First-principles data

bare NiO(100) surface, etch step CF3I(g) → CF3 (near the surface, with no covalent bond to it) + I (on 2 Ni) (CF3I breaking its C-I bond), 1.38 nm^2 surface supercell
functional: RPBE//r2SCAN+rVV10
remark: not checked against measurements; a structure isn't fully relaxed; its electronic state is in doubt; no Hubbard U; the product is barely a minimum
reverse activation barrier, Ea,rev: -0.03 eV

a-InGaZnO4 surface, OH coverage 6.9 nm⁻², reaction O-H* + O-Zr(NEtMe)3* → (O)2Zr(NEtMe)2* + HNEtMe (later ligand exchange; following O-H* + Zr(NEtMe)4 → O-Zr(NEtMe)3* + HNEtMe; the grafted Zr is bonded to one O and one OH of the surface), periodic surface cell, 1.16 nm²
functional: r2SCAN+rVV10
remark: this method missed its lab check on barriers; a higher saddle may lie on the way; may be largely strain; one patch of a glass that a learned potential made; other bonds change too; the forward barrier counts from a state in which a bond has already changed; the saddle covers only a later part of the step; the saddle covers only part of the step; the saddle may be that of another motion
Eb,rev referenced to the adsorbed products: 0.87 eV